Computed values

At the r2SCAN level, Er<sub>5</sub>Sc<sub>11</sub>O<sub>24</sub> (No. 2) (no spin) shows a ρ of 5.64 g/cc.
At the r2SCAN level, sodium lutetium fluoride (No. 140) shows a ρ of 5.98 g/cc and an energy of cohesion of 5.42 eV atom⁻¹.
At the r2SCAN+rVV10 level, NaPb<sub>2</sub>BiTe<sub>4</sub> (No. 10) shows a ρ of 7.31 g/cc, a ΔE vs. competing phases of 33 meV/atom and an energy of cohesion of 3.02 eV atom⁻¹.
At the PBEsol level, ScTaO4 (I41md) shows a ρ of 6.81 g/cc.